{"formula": "BaCuPS4", "sg": "I-4", "xc": "PBEsol", "remark": "without LO-TO splitting", "highest Γ-point phonon frequency [cm^-1]": 511}
{"formula": "La3AsS3", "sg": "P21/m", "xc": "PET-MAD-S 1.6 (machine-learned potential)", "remark": "without LO-TO splitting", "highest Γ-point phonon frequency [cm^-1]": 315}